First-principles data

| crystal | system | functional | mean bond length ⟨d(Cr–C)⟩ [Å] | min. intermol. C-H dist. [Å] | shortest H···H contact between neighboring molecules [Å] | shortest C···C contact between neighboring molecules [Å] |
|---|---|---|---|---|---|---|
| Cr(C6H6)2 in solid form | molecular crystal, space group Pa-3, 4 formula units per primitive cell | rev-vdW-DF2 | 2.133 | 2.77 | 2.31 | 3.76 |